Simulation summary

Pt7Ag5 intermetallic (space group P2/m, no. 10) was studied in PBEsol, where its lowest optical phonon at the zone centre (negative if imaginary) equals 73.08 cm⁻¹.
NbNi2Al5 (space group I4/mmm) was studied in PBEsol, where its lowest optical phonon at the zone centre (negative if imaginary) equals 148.7 cm⁻¹.